Computed values

r2SCAN+U run on NaMnGe2O6 in C2/c finished: volume expansion on Na insertion, relative to the empty host = 8.1 %, average voltage for full Na extraction = 4.02 V, binding energy averaged over all Na atoms in the crystal = 4.02 eV per atom, E_hull of the fully Na-depleted phase (that phase excluded from the hull) = 122 meV/atom, average voltage for complete sodium deintercalation = 4.02 V